Relaxed structures from a DFT study of Nb on Ni's site at the 1/2⟨110⟩ edge dislocation in Ni (Fm-3m)

They can include metastable forms and reference structures, such as a clean host or a free molecule. Learned potentials proposed many of the starting structures, and made any amorphous part.

The defect in the dipole's cell (NbNi743, net moment 474.3 μB), relaxed in RPBE with the first 502 atoms held:
744
Lattice="39.1815 0 0 0.065 24.6281 2.177 0 0 8.7077" pbc="T T T"
Ni 13.014 1.258 0.639
Ni 28.683 6.847 0.636
Ni 23.668 6.92 0.636
Ni 26.174 6.865 0.636
Ni 31.193 6.863 0.636
Ni 33.701 6.915 0.635
Ni 21.172 7.009 0.636
Ni 36.202 7.001 0.634
Ni 18.698 7.128 0.649
Ni 38.684 7.111 0.64
Ni 26.06 0.731 0.725
Ni 28.665 0.705 0.728
Ni 31.269 0.728 0.726
Ni 23.46 0.802 0.715
Ni 33.866 0.796 0.716
Ni 20.858 0.911 0.698
Ni 36.464 0.9 0.699
Ni 18.248 1.038 0.679
Ni 39.068 1.021 0.682
Ni 15.633 1.165 0.658
Ni 1.95 7.242 0.672
Ni 16.267 7.271 0.694
Ni 4.35 7.377 0.751
Ni 13.881 7.39 0.792
Ni 6.726 7.414 0.866
Ni 9.112 7.386 0.933
Ni 11.504 7.396 0.901
Ni 17.029 3.124 1.344
Ni 3.725 3.226 1.322
Ni 14.4 3.247 1.309
Ni 6.372 3.305 1.284
Ni 9.052 3.316 1.261
Ni 11.738 3.307 1.273
Ni 25.069 15.135 1.347
Ni 24.807 2.797 1.403
Ni 27.382 2.752 1.409
Ni 29.956 2.751 1.409
Ni 32.53 2.794 1.404
Ni 22.227 2.881 1.39
Ni 35.106 2.874 1.392
Ni 19.637 2.994 1.37
Ni 37.691 2.981 1.375
Ni 1.107 3.103 1.352
Ni 24.971 8.947 1.364
Ni 27.45 8.913 1.356
Ni 29.931 8.911 1.356
Ni 32.411 8.943 1.363
Ni 22.498 9.021 1.375
Ni 34.887 9.013 1.372
Ni 20.04 9.131 1.393
Ni 37.35 9.117 1.386
Ni 0.614 9.246 1.412
Ni 17.6 9.268 1.424
Ni 32.336 15.127 1.351
Ni 22.64 15.215 1.405
Ni 34.765 15.207 1.408
Ni 20.211 15.354 1.45
Ni 15.171 9.404 1.471
Ni 12.743 9.474 1.529
Ni 17.768 15.489 1.479
Ni 7.706 5.32 1.839
Ni 10.4 5.315 1.826
Ni 4.979 5.29 1.928
Ni 13.115 5.297 1.888
Ni 28.704 17.22 1.934
Ni 18.449 5.08 2.047
Ni 2.304 5.186 2.016
Ni 15.824 5.208 1.991
Ni 26.314 17.205 1.98
Ni 31.092 17.194 1.988
Ni 26.131 4.813 2.101
Ni 28.675 4.793 2.104
Ni 31.219 4.811 2.102
Ni 23.583 4.872 2.093
Ni 33.765 4.868 2.095
Ni 21.026 4.964 2.076
Ni 36.318 4.956 2.081
Ni 38.884 5.065 2.058
Ni 23.775 11.042 2.103
Ni 26.235 10.99 2.083
Ni 28.695 10.974 2.074
Ni 31.156 10.986 2.083
Ni 33.618 11.035 2.101
Ni 21.322 11.14 2.126
Ni 36.073 11.129 2.122
Ni 23.938 17.223 2.092
Ni 33.468 17.216 2.102
Ni 18.88 11.273 2.152
Ni 16.441 11.41 2.183
Ni 21.547 17.353 2.184
Ni 19.109 17.493 2.223
Ni 27.405 23.308 2.239
Ni 30.05 23.306 2.238
Ni 24.772 23.355 2.228
Ni 32.679 23.351 2.227
Ni 35.293 23.446 2.207
Ni 22.154 23.455 2.208
Ni 19.539 23.582 2.188
Ni 16.931 23.709 2.169
Ni 16.941 1.103 2.846
Ni 14.324 1.217 2.825
Ni 29.938 6.85 2.813
Ni 24.92 6.888 2.813
Ni 27.428 6.852 2.813
Ni 32.447 6.885 2.813
Ni 22.418 6.961 2.812
Ni 34.953 6.954 2.812
Ni 19.931 7.065 2.817
Ni 37.446 7.053 2.812
Ni 0.732 7.174 2.829
Ni 17.476 7.196 2.843
Ni 27.479 13.049 2.788
Ni 29.92 13.046 2.789
Ni 25.035 13.074 2.814
Ni 32.365 13.067 2.815
Ni 34.812 13.142 2.85
Ni 22.589 13.151 2.85
Ni 27.362 0.712 2.904
Ni 29.968 0.711 2.905
Ni 24.76 0.761 2.898
Ni 32.568 0.757 2.899
Ni 35.164 0.845 2.885
Ni 22.16 0.853 2.884
Ni 19.554 0.973 2.865
Ni 37.765 0.959 2.868
Ni 3.156 7.313 2.882
Ni 15.07 7.342 2.914
Ni 20.15 13.279 2.883
Ni 17.709 13.417 2.911
Ni 5.539 7.412 2.986
Ni 12.693 7.405 3.028
Ni 20.642 19.477 3.014
Ni 18.051 19.599 2.978
Ni 7.917 7.398 3.088
Ni 10.31 7.385 3.107
Ni 34.149 19.347 3.078
Ni 23.295 19.355 3.089
Ni 26.022 19.294 3.191
Ni 28.723 19.287 3.222
Ni 31.426 19.287 3.182
Ni 7.709 3.316 3.446
Ni 10.396 3.313 3.439
Ni 38.988 3.041 3.541
Ni 18.335 3.058 3.535
Ni 2.413 3.166 3.515
Ni 15.718 3.189 3.505
Ni 5.044 3.275 3.48
Ni 13.074 3.287 3.467
Ni 26.21 8.926 3.536
Ni 28.69 8.908 3.532
Ni 31.171 8.923 3.536
Ni 23.733 8.979 3.546
Ni 33.65 8.973 3.544
Ni 26.282 15.124 3.499
Ni 28.702 15.123 3.478
Ni 31.123 15.117 3.502
Ni 28.669 2.746 3.586
Ni 23.518 2.835 3.574
Ni 26.095 2.769 3.584
Ni 31.243 2.767 3.585
Ni 33.817 2.83 3.576
Ni 20.934 2.935 3.558
Ni 36.397 2.925 3.561
Ni 21.267 9.072 3.56
Ni 36.121 9.061 3.555
Ni 18.818 9.197 3.583
Ni 38.576 9.179 3.574
Ni 16.385 9.34 3.623
Ni 23.854 15.164 3.553
Ni 33.551 15.156 3.557
Ni 21.427 15.282 3.606
Ni 35.98 15.273 3.609
Ni 18.992 15.424 3.644
Ni 13.957 9.45 3.677
Ni 16.54 15.546 3.665
Ni 32.739 21.32 3.747
Ni 22.068 21.431 3.714
Ni 35.373 21.423 3.711
Ni 19.453 21.563 3.685
Ni 16.857 21.684 3.663
Ni 24.708 21.325 3.751
Ni 27.382 21.292 3.781
Ni 30.07 21.288 3.779
Ni 9.055 5.318 4.001
Ni 11.751 5.312 4.023
Ni 6.346 5.315 4.052
Ni 14.48 5.262 4.12
Ni 27.507 17.217 4.121
Ni 29.9 17.211 4.126
Ni 19.742 5.019 4.241
Ni 37.598 5.008 4.248
Ni 0.997 5.125 4.218
Ni 17.145 5.144 4.201
Ni 3.63 5.245 4.156
Ni 25.125 17.199 4.21
Ni 32.28 17.189 4.22
Ni 24.858 4.838 4.275
Ni 27.404 4.798 4.28
Ni 29.947 4.797 4.28
Ni 32.491 4.835 4.277
Ni 22.306 4.915 4.263
Ni 35.04 4.909 4.266
Ni 25.005 11.011 4.269
Ni 27.465 10.979 4.253
Ni 29.926 10.977 4.254
Ni 32.387 11.005 4.269
Ni 22.548 11.086 4.291
Ni 34.847 11.077 4.288
Ni 20.1 11.204 4.315
Ni 37.297 11.19 4.31
Ni 17.661 11.343 4.344
Ni 22.747 17.28 4.322
Ni 34.66 17.274 4.329
Ni 15.63 23.765 4.337
Ni 15.22 11.467 4.377
Ni 20.335 17.426 4.386
Ni 17.874 17.554 4.407
Ni 26.086 23.325 4.412
Ni 28.728 23.302 4.417
Ni 31.367 23.322 4.411
Ni 23.463 23.399 4.395
Ni 33.986 23.393 4.394
Ni 20.846 23.517 4.375
Ni 36.598 23.506 4.375
Ni 18.234 23.647 4.355
Ni 18.248 1.038 5.032
Ni 39.068 1.021 5.036
Ni 15.633 1.165 5.012
Ni 13.014 1.258 4.993
Ni 28.683 6.847 4.99
Ni 23.668 6.92 4.989
Ni 26.174 6.865 4.99
Ni 31.193 6.863 4.99
Ni 33.701 6.915 4.989
Ni 21.172 7.009 4.99
Ni 36.202 7.001 4.988
Ni 18.698 7.128 5.003
Ni 38.684 7.111 4.994
Ni 1.95 7.242 5.026
Ni 16.267 7.271 5.048
Ni 28.699 13.046 4.962
Ni 23.811 13.104 5.009
Ni 26.257 13.056 4.975
Ni 31.142 13.051 4.976
Ni 33.589 13.097 5.01
Ni 21.369 13.211 5.044
Ni 36.033 13.2 5.043
Ni 26.06 0.731 5.079
Ni 28.665 0.706 5.082
Ni 31.269 0.728 5.08
Ni 23.46 0.802 5.069
Ni 33.866 0.796 5.069
Ni 20.858 0.911 5.052
Ni 36.464 0.9 5.053
Ni 4.35 7.376 5.105
Ni 13.881 7.39 5.146
Ni 18.93 13.349 5.075
Ni 16.486 13.479 5.1
Ni 16.768 19.653 5.144
Ni 6.726 7.414 5.22
Ni 21.957 19.413 5.221
Ni 35.48 19.403 5.214
Ni 19.341 19.54 5.171
Ni 9.112 7.386 5.287
Ni 11.504 7.395 5.255
Ni 24.656 19.314 5.321
Ni 32.793 19.306 5.309
Ni 27.377 19.29 5.393
Ni 30.069 19.285 5.389
Ni 6.372 3.305 5.638
Ni 9.051 3.316 5.615
Ni 11.738 3.307 5.626
Ni 22.227 2.881 5.744
Ni 35.106 2.874 5.746
Ni 19.637 2.994 5.724
Ni 37.691 2.981 5.728
Ni 1.107 3.103 5.706
Ni 17.029 3.124 5.698
Ni 3.725 3.226 5.675
Ni 14.4 3.247 5.663
Ni 24.971 8.947 5.717
Ni 27.45 8.913 5.71
Ni 29.931 8.911 5.71
Ni 32.411 8.943 5.716
Ni 22.498 9.021 5.729
Ni 34.887 9.013 5.726
Ni 20.04 9.131 5.746
Ni 37.35 9.117 5.739
Ni 25.069 15.135 5.701
Ni 27.492 15.124 5.66
Ni 29.911 15.119 5.662
Ni 32.336 15.127 5.705
Ni 24.807 2.797 5.757
Ni 27.382 2.752 5.762
Ni 29.956 2.751 5.763
Ni 32.53 2.794 5.758
Ni 0.614 9.246 5.765
Ni 17.6 9.268 5.778
Ni 15.171 9.404 5.825
Ni 22.64 15.215 5.758
Ni 34.765 15.207 5.761
Ni 20.211 15.354 5.804
Ni 17.768 15.489 5.833
Ni 18.153 21.625 5.85
Ni 12.743 9.474 5.883
Ni 26.041 21.301 5.946
Ni 31.409 21.295 5.943
Ni 23.384 21.371 5.908
Ni 34.06 21.365 5.905
Ni 20.758 21.497 5.875
Ni 28.726 21.289 5.962
Ni 7.706 5.32 6.193
Ni 10.4 5.315 6.18
Ni 13.115 5.297 6.241
Ni 15.824 5.208 6.345
Ni 4.98 5.29 6.282
Ni 26.314 17.205 6.333
Ni 28.704 17.22 6.288
Ni 31.092 17.194 6.342
Ni 23.583 4.872 6.447
Ni 33.765 4.868 6.449
Ni 21.026 4.964 6.43
Ni 36.318 4.956 6.435
Ni 18.449 5.08 6.401
Ni 38.884 5.065 6.412
Ni 2.304 5.186 6.37
Ni 26.235 10.99 6.437
Ni 28.695 10.974 6.428
Ni 31.156 10.986 6.437
Ni 23.938 17.223 6.446
Ni 26.131 4.813 6.455
Ni 28.675 4.793 6.458
Ni 31.219 4.811 6.456
Ni 23.775 11.042 6.457
Ni 33.618 11.035 6.455
Ni 21.322 11.14 6.479
Ni 36.073 11.129 6.476
Ni 18.88 11.273 6.506
Ni 16.441 11.41 6.537
Ni 33.468 17.216 6.456
Ni 21.547 17.353 6.537
Ni 19.539 23.582 6.542
Ni 16.931 23.709 6.523
Ni 19.109 17.493 6.577
Ni 27.405 23.308 6.593
Ni 30.05 23.306 6.592
Ni 24.772 23.355 6.582
Ni 32.679 23.351 6.581
Ni 35.293 23.446 6.561
Ni 22.154 23.455 6.562
Ni 27.479 13.049 7.142
Ni 29.92 13.046 7.142
Ni 35.164 0.845 7.239
Ni 22.16 0.853 7.238
Ni 19.554 0.973 7.219
Ni 37.765 0.959 7.222
Ni 16.941 1.103 7.2
Ni 14.324 1.217 7.179
Ni 29.938 6.85 7.167
Ni 24.92 6.888 7.167
Ni 27.428 6.852 7.167
Ni 32.447 6.885 7.167
Ni 22.418 6.961 7.166
Ni 34.953 6.954 7.166
Ni 19.931 7.065 7.171
Ni 37.446 7.053 7.167
Ni 0.732 7.174 7.183
Ni 17.476 7.196 7.197
Ni 3.156 7.313 7.236
Ni 25.035 13.074 7.168
Ni 32.365 13.067 7.169
Ni 34.812 13.142 7.204
Ni 22.589 13.151 7.204
Ni 20.15 13.279 7.237
Ni 27.362 0.712 7.258
Ni 29.968 0.711 7.259
Ni 24.76 0.761 7.252
Ni 32.568 0.757 7.253
Ni 15.07 7.342 7.268
Ni 5.539 7.412 7.34
Ni 17.709 13.417 7.265
Ni 18.051 19.599 7.332
Ni 7.917 7.398 7.442
Ni 12.694 7.405 7.382
Ni 34.149 19.347 7.432
Ni 23.294 19.354 7.442
Ni 20.642 19.477 7.368
Ni 10.31 7.385 7.461
Ni 26.022 19.294 7.545
Ni 31.426 19.287 7.536
Ni 28.723 19.288 7.576
Ni 5.044 3.275 7.834
Ni 7.709 3.316 7.8
Ni 10.396 3.314 7.793
Ni 13.074 3.287 7.821
Ni 28.702 15.123 7.833
Ni 28.669 2.746 7.94
Ni 23.518 2.835 7.928
Ni 26.095 2.769 7.938
Ni 31.243 2.767 7.939
Ni 33.817 2.83 7.93
Ni 20.934 2.935 7.912
Ni 36.397 2.925 7.915
Ni 38.988 3.041 7.895
Ni 18.335 3.058 7.889
Ni 2.413 3.167 7.869
Ni 15.718 3.19 7.859
Ni 26.21 8.926 7.89
Ni 28.69 8.908 7.886
Ni 31.171 8.923 7.89
Ni 23.733 8.979 7.9
Ni 33.65 8.973 7.898
Ni 21.267 9.072 7.914
Ni 36.121 9.061 7.909
Ni 18.818 9.197 7.937
Ni 38.576 9.179 7.928
Ni 26.282 15.124 7.853
Ni 31.123 15.117 7.856
Ni 23.854 15.164 7.907
Ni 33.551 15.156 7.911
Ni 16.385 9.34 7.977
Ni 13.957 9.45 8.031
Ni 21.427 15.282 7.961
Ni 35.98 15.273 7.963
Ni 18.992 15.424 7.998
Ni 16.54 15.546 8.019
Ni 19.453 21.563 8.038
Ni 16.857 21.684 8.016
Ni 24.707 21.325 8.105
Ni 27.382 21.292 8.135
Ni 30.069 21.288 8.133
Ni 32.739 21.32 8.101
Ni 22.068 21.431 8.067
Ni 35.373 21.423 8.065
Ni 6.346 5.315 8.406
Ni 9.054 5.318 8.355
Ni 11.751 5.312 8.377
Ni 3.63 5.245 8.51
Ni 14.48 5.262 8.474
Ni 27.507 17.217 8.475
Ni 29.901 17.211 8.48
Ni 24.858 4.838 8.629
Ni 27.404 4.798 8.634
Ni 29.947 4.797 8.635
Ni 32.491 4.835 8.631
Ni 22.306 4.915 8.617
Ni 35.04 4.909 8.62
Ni 19.742 5.019 8.595
Ni 37.598 5.008 8.602
Ni 0.997 5.125 8.572
Ni 17.145 5.144 8.556
Ni 25.005 11.011 8.623
Ni 27.465 10.979 8.608
Ni 29.926 10.976 8.608
Ni 32.387 11.005 8.623
Ni 22.548 11.086 8.645
Ni 34.847 11.077 8.642
Ni 25.125 17.2 8.564
Ni 32.28 17.189 8.575
Ni 20.1 11.204 8.669
Ni 37.297 11.19 8.664
Ni 17.661 11.343 8.698
Ni 15.22 11.467 8.731
Ni 22.747 17.28 8.676
Ni 34.66 17.274 8.683
Ni 20.335 17.426 8.74
Ni 23.463 23.399 8.749
Ni 33.986 23.393 8.749
Ni 20.846 23.517 8.729
Ni 36.598 23.506 8.729
Ni 18.234 23.647 8.709
Ni 15.63 23.765 8.691
Ni 17.874 17.554 8.761
Ni 26.086 23.325 8.766
Ni 28.728 23.303 8.771
Ni 31.367 23.322 8.765
Ni 28.699 13.046 9.315
Ni 26.258 13.056 9.329
Ni 31.142 13.051 9.331
Ni 23.811 13.104 9.363
Ni 33.589 13.097 9.364
Ni 21.369 13.211 9.398
Ni 36.033 13.2 9.397
Ni 18.93 13.349 9.429
Ni 16.486 13.479 9.454
Ni 19.341 19.54 9.525
Ni 16.768 19.653 9.498
Ni 21.957 19.413 9.576
Ni 35.48 19.403 9.569
Ni 24.656 19.314 9.675
Ni 27.377 19.289 9.747
Ni 30.069 19.285 9.744
Ni 32.793 19.306 9.663
Ni 27.492 15.124 10.014
Ni 29.911 15.119 10.016
Ni 20.758 21.497 10.229
Ni 18.153 21.625 10.204
Ni 26.041 21.301 10.3
Ni 28.726 21.289 10.316
Ni 31.409 21.295 10.297
Ni 23.384 21.371 10.262
Ni 34.06 21.365 10.259
Ni 5.107 1.248 0.641
Ni 7.735 1.299 0.628
Ni 10.381 1.302 0.628
Ni 2.493 1.147 0.662
Ni 3.045 9.379 1.455
Ni 5.475 9.469 1.512
Ni 37.192 15.34 1.451
Ni 0.45 15.47 1.478
Ni 2.906 15.573 1.494
Ni 5.372 15.617 1.497
Ni 15.312 15.593 1.494
Ni 7.895 15.653 1.505
Ni 10.368 15.687 1.512
Ni 12.842 15.661 1.504
Ni 7.902 9.482 1.56
Ni 10.321 9.477 1.566
Ni 38.518 11.255 2.146
Ni 6.52 23.879 2.139
Ni 9.127 23.906 2.137
Ni 11.73 23.881 2.141
Ni 1.776 11.387 2.175
Ni 4.218 11.491 2.211
Ni 6.668 11.542 2.246
Ni 13.998 11.509 2.218
Ni 35.859 17.344 2.189
Ni 38.29 17.478 2.226
Ni 1.565 17.59 2.234
Ni 16.635 17.608 2.233
Ni 4.054 17.681 2.233
Nb 6.609 17.741 2.235
Ni 11.664 17.743 2.233
Ni 14.148 17.693 2.233
Ni 9.165 17.76 2.233
Ni 37.901 23.569 2.189
Ni 1.324 23.691 2.17
Ni 3.92 23.804 2.152
Ni 14.331 23.814 2.152
Ni 11.552 11.55 2.251
Ni 9.113 11.552 2.264
Ni 3.8 1.202 2.83
Ni 6.418 1.28 2.811
Ni 9.056 1.305 2.805
Ni 11.701 1.287 2.81
Ni 1.188 1.085 2.85
Ni 37.252 13.265 2.881
Ni 0.511 13.398 2.908
Ni 2.961 13.515 2.932
Ni 15.261 13.53 2.934
Ni 10.408 19.816 2.943
Ni 12.947 19.776 2.949
Ni 5.418 13.579 2.956
Ni 7.883 13.612 2.973
Ni 10.342 13.627 2.971
Ni 12.803 13.599 2.955
Ni 36.787 19.466 3.011
Ni 0.186 19.584 2.979
Ni 2.74 19.691 2.958
Ni 15.493 19.703 2.959
Ni 5.277 19.802 2.955
Ni 7.876 19.846 2.951
Ni 1.831 9.314 3.608
Ni 38.413 15.409 3.644
Ni 6.55 21.849 3.634
Ni 11.705 21.845 3.639
Ni 14.277 21.781 3.647
Ni 9.146 21.889 3.642
Ni 4.26 9.435 3.659
Ni 6.689 9.483 3.717
Ni 9.112 9.48 3.745
Ni 11.531 9.48 3.73
Ni 1.683 15.53 3.664
Ni 4.155 15.624 3.678
Ni 6.634 15.642 3.715
Ni 14.075 15.634 3.677
Ni 9.114 15.699 3.691
Ni 11.599 15.683 3.685
Ni 37.98 21.549 3.685
Ni 1.387 21.67 3.664
Ni 3.951 21.794 3.654
Ni 0.556 11.322 4.337
Ni 2.615 23.757 4.342
Ni 5.219 23.847 4.32
Ni 7.823 23.899 4.313
Ni 10.435 23.906 4.32
Ni 13.033 23.854 4.324
Ni 2.997 11.449 4.369
Ni 5.443 11.525 4.407
Ni 12.775 11.536 4.413
Ni 7.891 11.551 4.436
Ni 10.331 11.557 4.438
Ni 37.072 17.414 4.39
Ni 0.347 17.538 4.41
Ni 2.83 17.642 4.41
Ni 5.329 17.714 4.443
Ni 12.893 17.723 4.411
Ni 15.39 17.655 4.411
Ni 7.889 17.754 4.444
Ni 10.393 17.758 4.408
Ni 39.201 23.632 4.357
Ni 2.494 1.144 5.016
Ni 5.107 1.247 4.995
Ni 7.735 1.298 4.982
Ni 10.379 1.299 4.982
Ni 38.472 13.332 5.072
Ni 1.734 13.46 5.097
Ni 4.19 13.56 5.12
Ni 11.573 13.617 5.141
Ni 14.033 13.571 5.122
Ni 1.468 19.639 5.145
Ni 4.016 19.735 5.129
Ni 14.217 19.743 5.13
Ni 6.578 19.79 5.108
Ni 9.136 19.82 5.119
Ni 11.674 19.799 5.123
Ni 6.651 13.587 5.16
Ni 9.111 13.63 5.15
Ni 38.084 19.526 5.169
Ni 3.046 9.381 5.808
Ni 37.194 15.341 5.805
Ni 0.454 15.471 5.832
Ni 2.914 15.58 5.846
Ni 15.31 15.595 5.848
Ni 2.678 21.723 5.834
Ni 15.566 21.736 5.831
Ni 5.26 21.806 5.808
Ni 12.989 21.817 5.82
Ni 7.839 21.854 5.802
Ni 10.417 21.86 5.816
Ni 5.475 9.469 5.866
Ni 7.902 9.483 5.913
Ni 10.321 9.48 5.919
Ni 5.391 15.651 5.873
Ni 7.877 15.688 5.881
Ni 10.36 15.693 5.864
Ni 12.838 15.662 5.858
Ni 36.679 21.486 5.874
Ni 0.095 21.611 5.851
Ni 38.517 11.254 6.499
Ni 1.775 11.387 6.528
Ni 35.859 17.345 6.543
Ni 37.9 23.569 6.543
Ni 1.321 23.692 6.527
Ni 3.923 23.798 6.505
Ni 14.331 23.815 6.507
Ni 6.521 23.878 6.487
Ni 9.124 23.901 6.491
Ni 11.732 23.882 6.498
Ni 4.219 11.496 6.564
Ni 6.668 11.541 6.605
Ni 11.554 11.549 6.604
Ni 13.999 11.508 6.571
Ni 9.111 11.558 6.617
Ni 38.297 17.478 6.58
Ni 1.588 17.591 6.588
Ni 16.635 17.608 6.587
Ni 4.064 17.679 6.587
Ni 6.609 17.737 6.586
Ni 11.641 17.744 6.587
Ni 14.141 17.693 6.587
Ni 9.155 17.758 6.587
Ni 1.19 1.083 7.203
Ni 3.8 1.201 7.182
Ni 6.419 1.28 7.164
Ni 9.057 1.304 7.158
Ni 11.7 1.285 7.163
Ni 37.251 13.265 7.234
Ni 0.509 13.397 7.261
Ni 2.957 13.512 7.283
Ni 15.261 13.53 7.288
Ni 5.418 13.589 7.314
Ni 7.883 13.623 7.331
Ni 10.346 13.624 7.322
Ni 12.805 13.598 7.308
Ni 0.19 19.584 7.332
Ni 2.749 19.686 7.314
Ni 15.491 19.701 7.312
Ni 5.302 19.766 7.284
Ni 7.853 19.809 7.28
Ni 10.399 19.811 7.299
Ni 12.943 19.774 7.302
Ni 36.789 19.465 7.364
Ni 1.831 9.313 7.962
Ni 4.26 9.434 8.012
Ni 38.412 15.408 7.997
Ni 1.679 15.528 8.017
Ni 4.144 15.615 8.031
Ni 14.076 15.633 8.03
Ni 9.126 15.689 8.044
Ni 11.602 15.681 8.039
Ni 37.981 21.549 8.039
Ni 1.391 21.667 8.018
Ni 3.976 21.765 7.998
Ni 11.7 21.842 7.993
Ni 14.276 21.781 8.001
Ni 6.55 21.858 7.967
Ni 9.123 21.86 7.986
Ni 6.689 9.483 8.07
Ni 9.112 9.478 8.098
Ni 11.531 9.479 8.083
Ni 6.633 15.677 8.05
Ni 0.554 11.32 8.69
Ni 2.993 11.44 8.72
Ni 37.072 17.414 8.742
Ni 5.331 17.712 8.731
Ni 7.887 17.752 8.731
Ni 39.204 23.631 8.711
Ni 2.625 23.747 8.691
Ni 5.22 23.845 8.674
Ni 7.822 23.897 8.667
Ni 10.427 23.896 8.67
Ni 13.031 23.853 8.677
Ni 5.442 11.522 8.76
Ni 7.891 11.549 8.789
Ni 10.336 11.547 8.789
Ni 12.777 11.534 8.766
Ni 0.347 17.537 8.762
Ni 2.831 17.636 8.766
Ni 12.892 17.722 8.763
Ni 15.39 17.654 8.763
Ni 10.392 17.753 8.766
Ni 38.47 13.332 9.426
Ni 1.73 13.457 9.45
Ni 6.578 19.825 9.445
Ni 4.175 13.531 9.467
Ni 6.65 13.599 9.495
Ni 9.126 13.6 9.497
Ni 11.577 13.614 9.494
Ni 14.034 13.57 9.475
Ni 38.085 19.526 9.522
Ni 1.472 19.637 9.498
Ni 4.032 19.727 9.48
Ni 14.216 19.742 9.483
Ni 9.121 19.812 9.471
Ni 11.67 19.797 9.476
Ni 36.679 21.486 10.227
Ni 0.097 21.61 10.204
Ni 2.685 21.719 10.184
Ni 15.566 21.736 10.185
Ni 5.26 21.818 10.167
Ni 12.987 21.816 10.173
Ni 7.84 21.866 10.162
Ni 10.411 21.857 10.166
